Calculated properties

Task: estimate the HSE06 hybrid DFT result for iron incorporated on the vanadium sublattice (Fe_V) in Hf2VTe6 (space group P-1, No. 2) (1-in-4 replacement) (remark: doubtful: it includes the strain energy of another functional's geometry).
Answer: substitution energy 1.89 eV

Q: What does HSE06 hybrid DFT give for a (110)-oriented MgIr8 surface (space group I4/mmm, No. 139) (11.5 Å thick film)?
A: The WF is 5.45 eV.

Q: What does DFT-LDA give for a (001)-oriented LaSe2 surface (space group P21/c, No. 14) (4.2 Å thick film)?
A: The IP is 5.98 eV.

Task: estimate the DFT (PBEsol) result for the (100) surface of In2Al3P2As3 (space group Imm2) (4.1 Å film).
Answer: calculated band-gap energy 1.48 eV

Task: estimate the MS0 result for Cs2TlSb (space group P21/m, No. 11).
Answer: calculated minimum vertical band gap 0.596 eV

Task: estimate the r2SCAN+rVV10 result for a (10-10)-oriented CdCo2F6 surface (space group P-31m, No. 162) (4.5 Å thick film) (remark: doubtful: it includes the strain energy of another functional's geometry).
Answer: E_surf 0.99 J/m^2

Task: estimate the HSE06 hybrid DFT result for Rb2VF2Cl4 (space group C2/m, No. 12).
Answer: maximum site-projected spin moment 0.810 μB

Task: estimate the r2SCAN+SOC result for sulfur incorporated on the phosphorus sublattice (S_P) (4-fold site) in SrRh4P3 (space group P4/mmm, No. 123) (1-in-12 replacement).
Answer: DOS within ~0.4 eV of E_F 0.366 states/eV per atom

Task: estimate the r2SCAN+D4 result for CaAg2Se2 (space group P-3m1).
Answer: orientationally averaged effective hole mass (harmonic average) 0.320 m₀

Q: What does HSE06 hybrid DFT give for ordered HgS0.25Se0.75 (space group Pmn21, No. 31)?
A: The calculated energy of the lowest unoccupied state relative to the highest occupied state is 0.039 eV.

Task: estimate the DFT-LDA result for iron incorporated on the hafnium sublattice (Fe_Hf) in 1T-HfS2 (space group P-3m1, No. 164) (1-in-9 replacement).
Answer: total spin moment per cell 2.001 μB and maximum site-projected spin moment 1.832 μB

Q: What does DFT-LDA give for Ti2SiAsTe2 (space group P-4m2)?
A: The enthalpy of formation is -0.71 eV atom⁻¹.